DFT results

| compound | space group | case | theory | remark | result |
|---|---|---|---|---|---|
| orthorhombic LiAgO2 | Pnma | - | r²SCAN+rVV10 | - | strongest Raman mode frequency 527 cm-1; Raman efficiency of the most intense line above 50 cm⁻¹ 8541.3 10⁻⁹ per cm and steradian; total Raman efficiency S_tot for shifts above 50 cm⁻¹ without LO lines 10560.2 10⁻⁹ per cm and steradian; integrated intensity of the strongest Raman peak relative to the total above 50 cm⁻¹ (LO modes excluded) 81 %; ω_max(Γ) without LO-TO splitting 616 cm-1 |
| Sc2InC MAX phase | - | - | r²SCAN+rVV10 | - | total magnetic moment per atom 0.00 μB/atom |
| hexagonal Si10N13 | P-6 | - | r²SCAN+rVV10 | - | theoretical Kane energy parameter of the lowest vertical band-to-band transition 0.07 eV |
| tetragonal LiCu2VO4 | I-42m | temperature: 900, carriers: electrons, doping: 19 | r2SCAN | - | AMSET-calculated n-type mobility at 900 K along the axis with the second-highest mobility 1 cm2/V·s; polar optical phonon (POP) fraction of intrinsic electron scattering at 900 K 88 %; μn from AMSET at 900 K and 10¹⁹ electrons/cm³ 2 cm2/V·s; electron conductivity σn at 900 K (10¹⁹ electrons/cm³, AMSET) 3.00 S/cm; electronic dielectric constant supplied to AMSET 7.7; relative permittivity εr (static, AMSET input) 11.1 |
| ZrTi2S6 | C2/m | - | r²SCAN+D4 | - | V/N 20.7 Å^3/atom |
| tetragonal Na4AsH | I4_1/a | - | r²SCAN with independent particles and r²SCAN's gap, where absorption reaches 1 per μm | by direct transitions alone, 0.16 eV above the indirect gap | E(α = 1 μm⁻¹) 1.57 eV |
| cubic YScAl2 | Fm-3m | - | phonons alone in PBEsol, at 300 K | - | 300 K mean free path of conduction electrons 10.1 nm |
| trigonal BiPoBr | P-3m1 | - | HSE06 with spin-orbit coupling | - | Eg (HSE06+SOC) 0.00 eV; HSE06 topological band gap 0.00 eV |
| Pb2CoTaO6 | Fm-3m | - | r²SCAN+U | - | B0 194 GPa |
| tetragonal ScCoGa5 | P4/mmm | - | phonons alone in PBEsol, at 300 K | - | 300 K mean free path of conduction electrons 11.6 nm |
| CsCl-type LuMg | - | - | isotropic Eliashberg theory in PBEsol | - | superconducting critical temperature Tc from the isotropic Eliashberg equations 0.1 K |
| Cu2Zr5Te12 | P-3m1 | - | PBEsol | - | formation energy per atom -0.68 eV atom⁻¹ |